crystal, space group, functional, remark, result
stannite Cu2BeSnS4, -, r2SCAN + SOC, "The undoped crystal's own electrons and holes change the coefficient by 10 μV/K or more up to 10¹⁹ per cm³ at 600 K and up to 10²⁰ at 900 K, and the second set's often at heavier doping and lower temperature too. Those values, of which some even have their sign reversed, hang on the gap, and on giving electrons and holes the same relaxation time. r2SCAN usually makes a gap too narrow. HSE06 gives these bands a gap of 1.16 eV", undoped Seebeck coefficient (300 K) -319 μV/K; undoped Seebeck coefficient (600 K) -170 μV/K; undoped Seebeck coefficient (900 K) -129 μV/K
Cu4HfTe4, No. 121, HSE06 + SOC, -, "undoped Seebeck coefficient (a, 900 K) 124 μV/K; undoped Seebeck coefficient (c, 900 K) -376 μV/K"